DFT results

[rev-vdW-DF2] otherwise H-covered Si(001)-2×1, band of the umbrella of SiH3 bonded to Ge (one mode per cell) at the reacting site after the step SiH3CH3(g) → SiH3* + CH3* (at the two atoms of one dimer (bare Ge and bare Ge)), 2.4 nm² cell (remark: the product may have lower forms): harmonic vibrational frequency = 825 cm⁻¹